DFT results

r2SCAN+rVV10 predicts that the Ti(0001)/CaGa4O7(110) interface, fit 2 (remark: this method failed a lab check: work of separation) has a work of separation of 3.14 J/m².